At the HSE06 hybrid DFT level, a neutral missing tellurium atom (VTe) (site 2 of 6) in a sheet of Ga$_{2}$InTe$_{3}$ (36-atom host supercell, chemical potentials taken from the elemental phases) (remark: doubtful: it includes the strain energy of another functional's geometry) shows a defect formation energy of 2.43 eV. At the r2SCAN+rVV10 level, neutral interstitial phosphorus ($\mathrm{P_{i}}$) in Na$_{2}$KP [Pmmn] (32-atom host supercell, chemical potentials taken from the elemental phases) (remark: doubtful: it includes the strain energy of another functional's geometry) shows a defect formation energy of 0.20 eV. According to r2SCAN meta-GGA, a neutral missing silicon atom (VSi) in Sr$_{5}$Si$_{2}$Bi [I4/mcm] (32-atom host supercell, chemical potentials taken from the elemental phases) has a defect formation energy of 2.26 eV. At the rev-vdW-DF2 level, neutral interstitial silicon ($\mathrm{Si_{i}}$) in ordered Ge$_{2.75}$Si$_{0.25}$C [Pm] (48-atom host supercell, chemical potentials taken from the elemental phases) (remark: doubtful: it includes the strain energy of another functional's geometry) shows a defect formation energy of 3.37 eV. At the r2SCAN+D3(BJ)-ATM level, a neutral missing nitrogen atom (VN) (next to 2 Ga and 2 In) in ordered In$_{0.5}$Ga$_{0.25}$Al$_{0.25}$N [Amm2] (32-atom host supercell, chemical potentials taken from the elemental phases) (remark: doubtful: it includes the strain energy of another functional's geometry) shows a defect formation energy of 2.61 eV. At the PET-MAD-S 1.6 (machine-learned potential) level, a neutral missing vanadium atom ($\mathrm{Va_{V}}$) (next to 7 V and 1 Zn) in ZnV$_{7}$ [R-3m] (Zn-rich limit, 32-atom supercell) shows a defect formation energy of 2.25 eV. At the SOGGA level, a neutral missing nitrogen atom (VN) (next to 3 Nb and 3 Ta) in NbTa$_{2}$N$_{3}$ [P6$_{3}$/mmc] (48-atom host supercell, chemical potentials taken from the elemental phases) (remark: doubtful: it includes the strain energy of another functional's geometry) shows a defect formation energy of 3.73 eV. According to DFT-LDA, a neutral missing sulfur atom (VS) (site 2 of 5) in ZnCd$_{5}$S$_{5}$Te [P3m1] (36-atom host supercell, chemical potentials taken from the elemental phases) (remark: doubtful: it includes the strain energy of another functional's geometry) has a defect formation energy of 3.18 eV. At the r2SCAN meta-GGA level, neutral antisite nitrogen on the aluminum sublattice (NAl) (site 1 of 4) in ordered Ga$_{0.2}$Al$_{0.8}$N [Cm] (50-atom host supercell, chemical potentials taken from the elemental phases) shows a defect formation energy of 10.47 eV. According to r2SCAN meta-GGA, a neutral C-on-N antisite in Zr4CuC2N [R-3m] (32-atom cell, from the pure elements) has a defect formation energy of 1.74 eV. According to PET-OMat-S (machine-learned potential), a neutral missing sulfur atom (VS) in MnSc$_{2}$S$_{4}$ [Fd-3m] (28-atom host supercell, chemical potentials taken from the elemental phases) (remark: not the ground state) has a defect formation energy of 3.72 eV. At the r2SCAN meta-GGA level, a neutral Al vacancy (site 2 of 3) in InGaAl3N5 [Imm2] (50-atom cell, from the pure elements) shows a defect formation energy of 9.21 eV. At the GGA-PBEsol level, a neutral missing carbon atom (VC) (next to 2 Nb, 1 Ti and 3 W) in WNb$_{2}$TiC$_{2}$ [Pm] (24-atom host supercell, chemical potentials taken from the elemental phases) shows a defect formation energy of 2.65 eV. According to vdW-DF2, a neutral missing tellurium atom (VTe) (next to 1 Cd, 1 Hg and 2 Mg) in ordered Mg$_{0.25}$Cd$_{0.5}$Hg$_{0.25}$Te [Pm] (32-atom host supercell, chemical potentials taken from the elemental phases) (remark: doubtful: it includes the strain energy of another functional's geometry) has a defect formation energy of 1.27 eV. At the r2SCAN meta-GGA level, a neutral missing platinum atom (VPt) (site 2 of 3) in Zn$_{2}$PdPt$_{5}$ [Pbam] (32-atom host supercell, chemical potentials taken from the elemental phases) shows a defect formation energy of 1.36 eV. According to r2SCAN+rVV10, a neutral missing oxygen atom (VO) (next to 3 Si) in Ga$_{2}$CdSiO$_{6}$ [P-3m1] (40-atom host supercell, chemical potentials taken from the elemental phases) has a defect formation energy of 6.39 eV. At the HSE06 hybrid DFT level, a neutral missing nickel atom (VNi) (8-fold site) in Sn$_{2}$Zn$_{3}$Ni$_{2}$ [P6$_{3}$/mmc] (42-atom host supercell, chemical potentials taken from the elemental phases) (remark: doubtful: it includes the strain energy of another functional's geometry) shows a defect formation energy of 1.58 eV. At the GGA-PBEsol level, a neutral Sr vacancy in SrRuGe3 [P63/mmc] (30-atom cell, from the pure elements) shows a defect formation energy of 2.85 eV. At the HSE06 hybrid DFT level, a neutral As-on-Au antisite in SrAuAs [P-6m2] (24-atom cell, from the pure elements) (remark: doubtful: it includes the strain energy of another functional's geometry) shows a defect formation energy of 1.06 eV. At the r2SCAN meta-GGA level, neutral antisite magnesium on the copper sublattice (MgCu) in Zn$_{10}$Cu$_{2}$Mg [P-1] (26-atom host supercell, chemical potentials taken from the elemental phases) shows a defect formation energy of 0.74 eV. At the SCAN+rVV10 level, a neutral missing oxygen atom (VO) (site 4 of 4) in IrTi$_{2}$WO$_{8}$ [Cmm2] (24-atom host supercell, chemical potentials taken from the elemental phases) (remark: doubtful: it includes the strain energy of another functional's geometry) shows a defect formation energy of 4.86 eV. At the PET-OMAD-S (machine-learned potential) level, a neutral missing zirconium atom (VZr) (13-fold site) in RuZr$_{6}$Te$_{2}$ [P31m] (27-atom host supercell, chemical potentials taken from the elemental phases) shows a defect formation energy of 1.87 eV. According to WC, a neutral missing potassium atom (VK) in ordered K$_{0.4}$Li$_{0.6}$I [C2/m] (30-atom host supercell, chemical potentials taken from the elemental phases) (remark: doubtful: it includes the strain energy of another functional's geometry) has a defect formation energy of 4.00 eV. According to r2SCAN meta-GGA, a neutral missing titanium atom (VTi) (5-fold site) in ordered Ti$_{5}$Ge$_{1.5}$Si$_{1.5}$ [P-62m] (32-atom host supercell, chemical potentials taken from the elemental phases) has a defect formation energy of 3.32 eV.